DFT results

| Formula | Space group | Case | Method | Remark | Computed bandgap energy [eV] |
|---|---|---|---|---|---|
| (110)-oriented CuZnAs surface | F4̄3m | 10.1 Å film | HSE | - | 0.0 |
| (010)-oriented Sc₃TeSe surface | P2₁/m | 5.8 Å film | r²SCAN | - | 0.0 |
| Cu8P | I4/mmm | (100) surface, 7.6 Å film | SCAN+rVV10 | - | 0.0 |
| (001)-oriented LaZrCu surface | Cmcm | 7.4 Å film | HSE | - | 0.0 |
| (001)-oriented LiRuO₃ surface | Pnma | 10.0 Å film | HSE | doubtful | 0.4 |
| (110)-oriented Ti₂Al₃ surface | P4/m | 17.7 Å film | HSEsol | - | 0.0 |
| (112̄0)-oriented Eu₂PI surface | R3̄m | 6.4 Å film | GGA-PBEsol | - | 0.0 |
| (112̄0)-oriented La₂RuSi surface | R3m | 4.2 Å film | GGA-PBEsol | - | 0.0 |
| ordered Sn₀.₂₅Ge₀.₇₅S₀.₅Te₀.₅ | Cm | - | HSE | - | 0.6 |
| SrLa2Cu6 | - | (10-10) film, about 13 Å thick ({11-20} on the underlying hexagonal axes), with Ni for the outermost Cu | GGA-PBEsol | - | 0.0 |
| Pt₇Ni₂ | - | (112̄0) slab, about 7 Å thick ({211} on the underlying cubic axes), with Pd for the outermost Pt | HSEsol | - | 0.0 |
| Fr₂MgSeS | Ima2 | - | HSE | - | 2.9 |